{"compound": "Ni-Au compound NiAu3", "space_group": "I4/mmm, tetragonal", "method": "r²SCAN", "theoretical band gap [eV]": 0.00}
{"compound": "La2Ni4GeAs3", "space_group": "P-4m2, tetragonal", "method": "r²SCAN", "ε_2^inter(0.5 eV)": 45, "ε_2^inter(0.75 eV)": 35, "ε_2^inter(1 eV)": 23, "ε_2^inter(1.25 eV)": 19, "ε_2^inter(1.5 eV)": 14, "ε_2^inter(2 eV)": 14}
{"compound": "Li5YO4", "space_group": "P2/m", "method": "r²SCAN shifted to the HSE06 gap", "principal index of refraction at λ = 589 nm with vibration direction 25° from c": 1.75, "refractive index along the b axis at 589 nm": 1.76, "refractive index for 589 nm light polarised at an angle of 27° to the a-axis": 1.77}
{"compound": "magnesium cobalt vanadium oxide Mg6CoVO8", "space_group": "P4/mmm, tetragonal", "method": "r²SCAN+U", "theoretical band gap [eV]": 1.15}
{"compound": "MgPd6Zn", "space_group": "P4/mmm", "method": "r²SCAN", "lightness (L*)": 81, "a* coordinate in CIELAB color space": -1, "yellowness (b*)": -4, "C*": 4}
{"compound": "sodium cerium yttrium sulfide Na4Ce3YS8", "space_group": "R-3m, rhombohedral", "method": "r²SCAN", "conduction-band effective mass [mₑ]": 1.50}
{"compound": "rubidium copper rhodium fluoride Rb2Cu3RhF12", "space_group": "R-3m, rhombohedral", "method": "r²SCAN", "magnetic moment per atom [μB per atom]": 0.10}
{"compound": "rubidium zinc nickel fluoride Rb2ZnNiF6", "space_group": "Fm-3m, cubic", "method": "r²SCAN+U shifted to the HSE06 gap", "long-wavelength refractive index": 1.53, "high-frequency dielectric constant": 2.35, "real refractive index (589 nm)": 1.54, "Abbe number V_d": 84, "direct absorption onset at α = 1 μm⁻¹ [eV]": 6.49, "theoretical E_onset − E_g [eV]": 0.45}